Simulation summary

rutile SnO2 [P42/mnm], Os on Sn's site, charge +1, spin 3/2, about D2h symmetry, nucleus: Os with 6 O at 1.96 to 1.98 Å, part of the defect and with the most spin by HSE06 (remark: transition-metal guests' couplings missed their lab check; much of the isotropic part may be the PAW potential's error; the PAW potential made test molecules' isotropic parts too large; the orbital term is left out, and may be large; the isotropic part lacks core polarization; in a test radical the isotropic part was over 25% off the all-electron value) -> ¹⁸⁹Os A-tensor principal component of least magnitude -293 MHz, principal value of A(¹⁸⁹Os) of intermediate magnitude -299 MHz, principal ¹⁸⁹Os hyperfine coupling constant of largest magnitude -302 MHz
m-HfO2, osmium atom occupying a hafnium lattice site (OsHf), charge +3, spin 1/2, about C1 symmetry, nucleus: Os with 7 O at 1.83 to 2.16 Å, part of the defect and with the most spin by HSE06 (remark: transition-metal guests' couplings missed their lab check; much of the isotropic part may be the PAW potential's error; the PAW potential made test molecules' isotropic parts too large; the orbital term is left out, and may be large; the isotropic part lacks core polarization; in a test radical the isotropic part was over 25% off the all-electron value) -> ¹⁸⁹Os A-tensor principal component of least magnitude -138 MHz, principal value of A(¹⁸⁹Os) of intermediate magnitude -351 MHz, principal ¹⁸⁹Os hyperfine coupling constant of largest magnitude -403 MHz